Simulation summary

Compound; Symmetry; Case; Method; Remark; Result
amorphous indium gallium zinc oxide with an atomic ratio of In:Ga:Zn = 1:3:6; -; Ga atom (bonded to 4 O at 1.82 to 1.87 Å) (the lower in coupling of 2 such), no defects, quench #8; LAK on r2SCAN geometries; "such values missed their lab check; a learned potential made the glass"; gallium-71 quadrupolar coupling C_Q 10.2 MHz
pristine Mo(110); -; "band of the antisymmetric deformation of CH3 bonded to In and Mo (the lower in wavenumber of 2 such; one mode per cell) at the reacting site after the step InMe3 → InMe2* + Me*, simulation cell of 1.1 nm²"; PBEsol; "such values missed their lab check in r2SCAN+rVV10; the product may have lower forms"; harmonic frequency ω 1185 cm-1
aluminum nitride; -; (Ge_Al + V_N) complex, charge -3, spin 1/2, about Cs symmetry, nucleus: Al with 3 N at 1.91 to 1.92 Å and 1 Ge at 2.37 Å, 2.37 Å from the atom with the most spin; DD-PBE0 on HSE06 geometries; the isotropic part lacks core polarization; "isotropic hyperfine parameter a for ²⁷Al -21.8 MHz; ²⁷Al anisotropic hyperfine constant b (A∥ = a + 2b) 1.33 MHz"
interstitial H in amorphous In-Y oxide (In:Y = 5:1); -; charge -1, as a hydroxyl whose O is bonded to In at 2.23 Å, Y at 2.40 Å, In at 2.51 Å, with the next O 2.15 Å from H; r²SCAN; "a learned potential made the glass; this method's wavenumbers just missed their lab check"; "harmonic O–H stretch wavenumber 3587 cm-1; O-H bond length 0.973 angstrom; net charge on H by Bader partitioning 0.58 e"
F2 adsorbed on bare monoclinic HfO2(001); -; coverage 0.95 per nm², reacted: split into 2 × F (on Hf), 1 F-F bond opened; r2SCAN+rVV10; the surface is metastable, as it has a lower form; "q_Bader(adsorbate), summed over its original atoms -1.50 e; vacuum level shift upon adsorption 0.46 eV"
cubic yttrium oxide; -; (N_O + N_O) complex, charge +3, spin 1/2, about C1 symmetry, nucleus: Y with 5 O at 2.15 to 2.31 Å and 1 N at 2.62 Å, 3.35 Å from the atom with the most spin; PBEsol on HSE06 geometries; -; atomic spin population (Voronoi partitioning) 0.017 electrons
ZnInGaO4; R3m; Cr on In's site, ordered model, neutral, 3 unpaired electrons; HSE06 (partly with r2SCAN force constants) + T-matrix; "not checked against measurements; leaves out scattering by the defect's spin or reorientation; the real, disordered material conducts heat much less well"; lowest phonon scattering resonance frequency (sharp or broad) from phase-shift analysis 4.1 THz
loss of one H atom from adsorbed CF3CHO to the Ir(111) surface, leaving CF3CO* and H*, at a nitrogen precoverage of 3.9 atoms per nm²; -; A = 1.03 nm²; harmonic transition-state theory on r2SCAN+rVV10//rev-vdW-DF2; the same calculation in rev-vdW-DF2 missed its lab check on clean surfaces' barriers; "log10 of the forward rate constant in s⁻¹ at 200 °C 12.4; log10 of the forward rate constant in s⁻¹ at 300 °C 12.4; log10 of the forward rate constant in s⁻¹ at 400 °C 12.5; log10 of the reverse reaction rate per site in s⁻¹ at unit coverages and 300 °C 6.6"
originally adsorbate-free Ge(100) with buckled dimer rows in p(2×2) order, with 4.7 Br nm⁻² added by adsorption; -; removal of one surface atom as GeBr2(g), cell area 1.28 nm²; RPBE//r2SCAN+rVV10; "not checked against measurements; an upper bound"; removal energy at the easiest site found, with any ligands taken from the surface 1.96 eV
amorphous In-Ga-Zn oxide (In:Ga:Zn = 3:2:1); -; "O atom (bonded to 2 Ga and 1 Zn; 2.29 Å from the defect) at interstitial H (charge -1; as H on metal; nearest metals Ga at 1.6 Å, Zn at 1.8 Å, Ga at 2.9 Å, Ga at 3.2 Å and In at 3.4 Å)"; r²SCAN; "such values missed their lab check; a learned potential made the glass; usually not the lowest form at this charge"; "¹⁷O C_Q 5.10 MHz; EFG tensor asymmetry 0.42"
platinum dialuminide; #225; Ar trapped at a vacancy of Al, Ar coordinated by 4 Pt and 6 Al; r²SCAN; "not checked against measurements; the lowest interstitial has a host atom off its site, which may take a high barrier to reach; in the undisturbed crystal it would dissolve less, bind to vacancies much more strongly and perhaps move faster"; "binding energy of interstitial argon to the vacancy excluding ZPE (positive for attraction) 1.13 eV; binding energy E_b between the vacancy and the Ar interstitial (zero-point vibrations included, positive if binding is favourable) 1.12 eV"
alpha-quartz silica; #154; (Zr_Si + O_i) complex, charge +1, spin 1/2, about C1 symmetry, nucleus: Si with 4 O at 1.59 to 1.71 Å, 2.52 Å from the atom with the most spin; PBEsol on HSE06 geometries; -; atomic spin population (Voronoi partitioning) 0.006 electrons
gas-phase ligand exchange Ru(CH2CHCH2)2(cod) + Si2H6 → RuH(CH2CHCH2)(cod) + CH2CHCH2SiH2SiH3; -; cod: 1,5-cyclooctadiene; ωB97X-D3(BJ); -; "singlet TS entropy relative to isolated reactants (T = 298 K, p = 1 bar) -158.4 J/(mol K); ΔE_ZPE (singlet TS minus separated reactants) 4.7 kJ mol⁻¹"
amorphous Ta2O5 bearing 4.7 OH groups per square nanometer; -; O atom (bonded to C, and to Ta of the surface) of intact adsorbed acetic acid, surface coverage 0.79 nm⁻²; HSE06 ΔSCF on r2SCAN+rVV10 geometries; "its lab check passed, but had no case like this; one small patch, and a learned potential made the glass; the surface is metastable, as it has a lower form; at best metastable, as a reacted form is lower"; "O 1s binding energy (referenced to the vacuum level of the adsorbate-free surface, calibrated to one measured line) 537.43 eV; O 1s CLS relative to the substrate component 2.12 eV"
diamond cubic Si; Fd-3m; Se on Si's site next to interstitial F, charge 0, spin 1/2, about Cs symmetry; r2SCAN on HSE06 geometries; "probably depends on the cell's size; sensitive to the k-mesh"; "combined contribution of all fluorine atoms to the net spin magnetisation 0.02 electrons; combined contribution of all selenium atoms to the net spin magnetisation 0.03 electrons; combined contribution of all silicon atoms to the net spin magnetisation 0.95 electrons"
vacant As site near the interface of Al2O3 with As-terminated GaAs(001); -; 9.4 Å into the GaAs from interface 1, the upper As-terminated (001) face of GaAs against Al2O3, at a site bonded to 4 Ga; r²SCAN; "one site in one model; a metastable level in HSE06; the defect moves or rebonds away from this site; not converged with the cell's size; the same calculation in HSE06 missed its lab check"; "E(-1/-2) − E_V, with E_V of GaAs 0.82 eV; E(-2/-3) − E_V, with E_V of GaAs 0.46 eV"
gaseous SnH2(OMe)2; -; name: dihydridodimethoxotin; binary-encounter-Bethe (BEB) theory on G0W0 levels//ωB97X-D3(BJ); not checked against measurements; energy of the electron-impact ionisation cross-section maximum 76 eV
a shorted capacitor of wurtzite Zn0.67Mg0.33O (0001) between Cu(111) electrodes; -; 8 cation planes thick, ordered alloy with zigzag chains of the rarer cation, fcc Cu strained to fit the film, abrupt single-domain model, planes counted from the interface that the polarization points away from; r2SCAN+rVV10; not checked against measurements; "layer-resolved density of states at E_F for cation layer 1 0.013 per eV per cation; layer-resolved density of states at E_F for cation layer 2 0.0012 per eV per cation; layer-resolved density of states at E_F for cation layer 3 0.00010 per eV per cation; layer-resolved density of states at E_F for cation layer 4 1.7e-05 per eV per cation; layer-resolved density of states at E_F for cation layer 5 4.6e-05 per eV per cation; layer-resolved density of states at E_F for cation layer 6 0.00066 per eV per cation"
aqueous-phase Si-N cleavage by HF + H3PO4 in SiH(OH)2-NHSiH3 (SiN cluster model); -; 3 extra explicit H2O, [preassociated etchant] = 1 M, associative mechanism; LC-ωPBE-D3(BJ)/SMD//B3LYP-D4; this method missed its lab check; "free energy of the pre-reaction complex with respect to the isolated reactants at 25 °C 15.6 kJ mol⁻¹; G_rel of the 1st TS (Si–F formation with 2-fold H transfer, 25 °C, separated reactants as reference) 38.4 kJ mol⁻¹; G_rel of the intermediate (adduct, 25 °C, separated reactants as reference) -17.8 kJ mol⁻¹; free energy of the product complex with respect to the isolated reactants at 25 °C -51.1 kJ mol⁻¹"
antipolar orthorhombic (Pbca) HfO2 with La on 6.25% of the cation sites and compensating vacancies on 1.56% of the O sites, with the dopants filling adjacent cation planes in turn, normal to the polar phase's b axis; -; stress-free, Hf30La2O63 cell; r2SCAN+rVV10; -; "effective coordination number of La 6.8; average bond distance of La to its bonded neighbors 2.407 angstrom; effective coordination number of Hf 6.7; average bond distance of Hf to its bonded neighbors 2.131 angstrom; effective coordination number of O 3.3; average bond distance of O to its bonded neighbors 2.134 angstrom"
ZrSiO4; I41/amd; Se on O's site; HSE06; the host's gap may be too narrow; "transition level ε(0/2+) measured from the VBM 2.14 eV; transition level ε(0/2+) measured down from the CBM 4.32 eV"
Mg diffusion along the Mo(110)/Ti-terminated TiN(111) coincidence interface; -; domain-matched at 14:13 surface unit cells, 0.8° twist, TiN carrying strains of 0.2% and -2.7%; r²SCAN; "this method missed its lab check; an idealized interface"; "E(substitutional Mg) − E(most stable Mg state there) 0.00 eV; relative energy of the substitutional Mg–vacancy pair on Mo sites, referenced to the most stable Mg state there 2.51 eV; ΔE of the Mg interstitial or interstitialcy vs. the most stable Mg configuration there 4.77 eV"
substitutional silicon (Si_Al) near the interface in an amorphous Al2O3-on-SiO2 stack, both layers amorphous; -; 1.0 Å deep in the a-Al2O3 layer measured from interface 2, bonded to 4 O; HISS; "one site in one model; the glass itself may hold the carrier; the same calculation in HSE06 missed its lab check"; E(+1/-1) − E_V, with E_V of amorphous Al2O3 6.33 eV
TaN(100) (cubic, clean, distorted); -; N atom (bonded to 3 Si, and to Ta of the surface) of intact adsorbed trisilylamine, surface coverage 0.65 nm⁻²; r2SCAN+rVV10; "the thin slab distorts; the surface is metastable, as it has a lower form; at best metastable, as a reacted form is lower; a bond of the surface opens"; "min. N-Si bond distance 1.77 angstrom; longest N–Si bond length 1.90 angstrom; N–Ta bond length to the surface 2.31 angstrom; vertical offset Δz from the highest non-H atom of the pre-adsorption surface 1.6 angstrom"